DFT results

## Hf2GaN in P63/mmc
DFT (r2SCAN) results
mass per unit volume: 11.92 g/cm³
decomposition energy (negative if stable): 46 meV per atom
atomisation energy per atom: 6.35 eV per atom
electronic density of states at the Fermi level N(EF): 0.31 per eV per atom

## CuGaGeTe₄ in I4̄, no. 82
r2SCAN+rVV10 results
mass per unit volume: 5.85 g/cm³
decomposition energy (negative if stable): -5 meV per atom
atomisation energy per atom: 3.22 eV per atom

## Li₂CuW₂O₈ in P1̄, no. 2
r2SCAN+U results
mass per unit volume: 6.84 g/cm³
decomposition energy (negative if stable): -6 meV per atom

## Hg₇Cd₈OsTe₈S₈ in P1, no. 1
r2SCAN+rVV10 results
mass per unit volume: 6.74 g/cm³
decomposition energy (negative if stable): 159 meV per atom
atomisation energy per atom: 2.47 eV per atom

## Sr₃LaMg₄ in P4/mmm, no. 123
DFT (r2SCAN) results
mass per unit volume: 2.91 g/cm³
decomposition energy (negative if stable): 39 meV per atom
atomisation energy per atom: 2.08 eV per atom
electronic density of states at the Fermi level N(EF): 0.85 per eV per atom

## Rh₂SnSb in Pmc2₁, no. 26
DFT (r2SCAN) results
mass per unit volume: 9.99 g/cm³
decomposition energy (negative if stable): -21 meV per atom
atomisation energy per atom: 4.73 eV per atom
electronic density of states at the Fermi level N(EF): 0.17 per eV per atom

## boron subarsenide (B₆As)
DFT (r2SCAN) results
mass per unit volume: 3.60 g/cm³
decomposition energy (negative if stable): -180 meV per atom
atomisation energy per atom: 5.93 eV per atom
measured: density 3.583 g/cm³ (boron carbide type, rhombohedral, 300 K, X-ray)

## CaAg₅In₇ in Imm2, no. 44
DFT (r2SCAN) results
mass per unit volume: 8.08 g/cm³
decomposition energy (negative if stable): 20 meV per atom
atomisation energy per atom: 2.73 eV per atom
electronic density of states at the Fermi level N(EF): 0.29 per eV per atom

## Sr₇Nb₆O₂₁ in R3̄, no. 148
r2SCAN+rVV10 results
mass per unit volume: 5.59 g/cm³
decomposition energy (negative if stable): -2 meV per atom
atomisation energy per atom: 6.60 eV per atom
electronic density of states at the Fermi level N(EF): 0.12 per eV per atom

## Ti47In16Sb in Cm
DFT (r2SCAN) results
mass per unit volume: 5.94 g/cm³
decomposition energy (negative if stable): 25 meV per atom
atomisation energy per atom: 4.27 eV per atom
electronic density of states at the Fermi level N(EF): 0.57 per eV per atom

## CdIn₄As₄Se in R3m, no. 160
DFT (r2SCAN) results
mass per unit volume: 5.52 g/cm³
decomposition energy (negative if stable): 9 meV per atom
atomisation energy per atom: 2.92 eV per atom

## α-titanium nitride iodide
r2SCAN+rVV10 results
mass per unit volume: 5.02 g/cm³
decomposition energy (negative if stable): -1 meV per atom
atomisation energy per atom: 5.11 eV per atom

## cesium magnesium trichloride in P6₃/mmc, no. 194
r2SCAN+rVV10 results
mass per unit volume: 3.19 g/cm³
decomposition energy (negative if stable): -26 meV per atom
atomisation energy per atom: 3.66 eV per atom
measured: density 3.07 g/cm³ (hexagonal, CsNiCl3 type, single crystal, directly measured density)

## Gd2Co7-type La₂Ni₇
DFT (r2SCAN) results
mass per unit volume: 8.66 g/cm³
decomposition energy (negative if stable): -1 meV per atom
atomisation energy per atom: 4.75 eV per atom
electronic density of states at the Fermi level N(EF): 0.66 per eV per atom
measured: La2Ni7 (Ce2Ni7 type, P63/mmc): density 8.36 g/cm³ (X-ray density, X-ray powder diffraction)

## Cs3P2 in C2/c
r2SCAN+rVV10 results
mass per unit volume: 4.10 g/cm³
decomposition energy (negative if stable): -1 meV per atom
atomisation energy per atom: 2.41 eV per atom
electronic density of states at the Fermi level N(EF): 0.41 per eV per atom

## Hg₃ZnSe₄ in I4̄2m, no. 121
DFT (r2SCAN) results
mass per unit volume: 7.39 g/cm³
decomposition energy (negative if stable): 12 meV per atom
atomisation energy per atom: 2.01 eV per atom
electronic density of states at the Fermi level N(EF): 0.00 per eV per atom

## Ga₂GeO₅ in Pnma, no. 62
DFT (r2SCAN) results
mass per unit volume: 5.10 g/cm³
decomposition energy (negative if stable): 33 meV per atom
atomisation energy per atom: 4.92 eV per atom
measured: Ga2GeO5 (Pnnm): density 4.98 g/cm³

## CaHfIr₂ in Fm3̄m, no. 225
DFT (r2SCAN) results
mass per unit volume: 14.05 g/cm³
atomisation energy per atom: 6.34 eV per atom
electronic density of states at the Fermi level N(EF): 0.296 per eV per atom

## TiGeO₄ in Cmmm, no. 65
r2SCAN+rVV10 results
mass per unit volume: 5.19 g/cm³
decomposition energy (negative if stable): 12 meV per atom
atomisation energy per atom: 6.00 eV per atom

## rhombohedral Sb2Se3 in R-3m
rev-vdW-DF2 results
mass per unit volume: 5.89 g/cm³
electronic density of states at the Fermi level N(EF): 0.003 per eV per atom
measured: Sb2Se3 (Pnma): density 5.81 g/cm³ (300 K)

## niobium subcarbide in P3̄m1, no. 164
DFT (PBEsol) results
mass per unit volume: 7.93 g/cm³
decomposition energy (negative if stable): 17 meV per atom
electronic density of states at the Fermi level N(EF): 0.44 per eV per atom
measured: density 7.85 g/cm³ (Mo2C type, x-ray)

## MgPd₅Hg₂ in Cmmm, no. 65
DFT (r2SCAN) results
mass per unit volume: 12.20 g/cm³
decomposition energy (negative if stable): -1 meV per atom
atomisation energy per atom: 3.25 eV per atom
electronic density of states at the Fermi level N(EF): 0.31 per eV per atom

## Ba2Y2Zn8O13 in Cm
DFT (r2SCAN) results
mass per unit volume: 5.53 g/cm³
decomposition energy (negative if stable): 45 meV per atom
atomisation energy per atom: 4.68 eV per atom

## Cu₂NiO₃ in Pmmn, no. 59
DFT (r2SCAN) results
mass per unit volume: 6.63 g/cm³
decomposition energy (negative if stable): 44 meV per atom
atomisation energy per atom: 4.35 eV per atom

## Cd₃ZnSe₄ in P4̄3m, no. 215
DFT (r2SCAN) results
mass per unit volume: 5.49 g/cm³
decomposition energy (negative if stable): 9 meV per atom
atomisation energy per atom: 2.63 eV per atom

## TaGe in P213
DFT (r2SCAN) results
mass per unit volume: 12.63 g/cm³
decomposition energy (negative if stable): 18 meV per atom
atomisation energy per atom: 6.23 eV per atom
electronic density of states at the Fermi level N(EF): 0.31 per eV per atom

## WPd72Si23 in P1
DFT (PBEsol) results
mass per unit volume: 10.31 g/cm³
decomposition energy (negative if stable): 18 meV per atom
electronic density of states at the Fermi level N(EF): 0.25 per eV per atom

## La₂₄InTi₇O₄₈ in P1, no. 1
hybrid DFT (HSE06) results
mass per unit volume: 5.80 g/cm³
decomposition energy (negative if stable): 81 meV per atom

## Ni₂₀B₈Cl in P1̄, no. 2, non-spin-polarized
DFT (r2SCAN) results
mass per unit volume: 7.67 g/cm³
atomisation energy per atom: 5.09 eV per atom
electronic density of states at the Fermi level N(EF): 0.472 per eV per atom

## Er₂FeCo₂ in Cmce, no. 64
DFT (r2SCAN) results
mass per unit volume: 9.74 g/cm³
decomposition energy (negative if stable): 54 meV per atom
electronic density of states at the Fermi level N(EF): 0.70 per eV per atom

## Y3C5 in P4/mmm
DFT (r2SCAN) results
mass per unit volume: 4.53 g/cm³
decomposition energy (negative if stable): 93 meV per atom
atomisation energy per atom: 6.67 eV per atom
electronic density of states at the Fermi level N(EF): 0.19 per eV per atom

## PbMg3Ga8Sn4N16 in I-4m2, no spin
r2SCANh results
mass per unit volume: 6.17 g/cm³